Calculated properties

Task: estimate the r²SCAN result for CsRb2AsO4 in I-42m, No. 121.
Answer: formation energy from the elements -1.8 eV per atom

Task: estimate the DFT-LDA result for Cs2Te5 in C2/m.
Answer: formation energy from the elements -0.6 eV per atom

Q: What does r²SCAN give for AgFeClBr3 in P1, No. 1 (remark: doubtful: it includes the strain energy of another functional's geometry)?
A: The formation energy from the elements is -0.8 eV per atom.

Task: estimate the GGA-PBEsol result for Y4TiP5 in I4/m.
Answer: formation energy from the elements -1.5 eV per atom

Task: estimate the rSCAN result for WMn2Al in P4/mmm (remark: doubtful).
Answer: formation energy from the elements -0.1 eV per atom

Q: What does r2SCAN+rVV10 give for W2V2Se3Te5 in P3m1, No. 156 (remark: doubtful: it includes the strain energy of another functional's geometry)?
A: The formation energy from the elements is -0.4 eV per atom.

Q: What does DFT-LDA give for Pt2CoAl4 in P4/mmm, No. 123?
A: The formation energy from the elements is -0.9 eV per atom.

Q: What does SOGGA give for NbCu2Al in Fm-3m, No. 225?
A: The formation energy from the elements is -0.1 eV per atom.

Task: estimate the HSE result for half-Heusler ThRhSb.
Answer: formation energy from the elements -1.4 eV per atom

Task: estimate the DFT-LDA result for Zr2Sn in I4/mcm (remark: doubtful: it includes the strain energy of another functional's geometry).
Answer: formation energy from the elements -0.5 eV per atom

Q: What does GGA-PBEsol give for Cu4LiAl in C2/m, No. 12?
A: The formation energy from the elements is -0.1 eV per atom.

Task: estimate the r²SCAN result for PbCrF6 in R-3m, No. 166.
Answer: formation energy from the elements -2.7 eV per atom

Task: estimate the vdW-DF-cx result for Rh4NiPtAl6 in C2/m, No. 12 (remark: doubtful: it includes the strain energy of another functional's geometry).
Answer: formation energy from the elements -1.0 eV per atom

Task: estimate the r2SCAN+rVV10 result for C10H6Ga2F4N4 in C2/m, No. 12 (remark: doubtful: it includes the strain energy of another functional's geometry).
Answer: formation energy from the elements -0.4 eV per atom

Task: estimate the r²SCAN result for NbSi4C5 in R3m.
Answer: formation energy from the elements -0.2 eV per atom

Q: What does RPA@r2SCAN give for Co3Zn2Si in P-3m1, No. 164?
A: The formation energy from the elements is -0.2 eV per atom.

Q: What does rev-vdW-DF2 give for ordered PbS0.75Se0.25 in Amm2, No. 38?
A: The formation energy from the elements is -0.6 eV per atom.

Task: estimate the LAK result for V2MoAl in P42/mmc.
Answer: formation energy from the elements -0.2 eV per atom

Task: estimate the r²SCAN result for V5Pd7 in C2/m, No. 12 (remark: doubtful: it includes the strain energy of another functional's geometry).
Answer: formation energy from the elements -0.2 eV per atom

Task: estimate the GGA-PBEsol result for CaPd4O8 in R-3m.
Answer: formation energy from the elements -0.8 eV per atom

Q: What does HSE give for Y3Au2Cd3 in P-62m, No. 189 (remark: doubtful: it includes the strain energy of another functional's geometry)?
A: The formation energy from the elements is -0.6 eV per atom.

Q: What does GGA-PBEsol give for Ba2CaNbO6 in C2/m, No. 12?
A: The formation energy from the elements is -2.9 eV per atom.

Task: estimate the RPA@r2SCAN result for V2In in Cmcm, No. 63 (remark: doubtful: the cells may differ in a second way, such as a distortion that only some of them made, so their differences needn't come from the stated change).
Answer: formation energy from the elements 0.1 eV per atom

Q: What does r²SCAN give for CuGeF6 in P-3, No. 147 (remark: doubtful)?
A: The formation energy from the elements is -2.1 eV per atom.